Task: estimate the PBEsol ΔSCF on r2SCAN+rVV10 geometries result for a surface Hf atom (bonded to 5 O, and to C of the adsorbate; 1.8 Å below the adsorbate-free surface's top heavy atom) beside intact adsorbed CH2 on hydroxylated monoclinic HfO2 (-111) facet with 2.3 terminal OH and 2.3 μ-OH groups per nm² (surface coverage 0.76 nm⁻²) (remark: its lab check passed, but had no case like this; its calibration, in a metal, may not carry over; at best metastable, as a reacted form is lower; a bond of the surface opens; less sure for a transition metal in a compound).
Answer: Hf 4f7/2 BE (vs. E_vac of the adsorbate-free surface, one-point calibration to experiment) 20.75 eV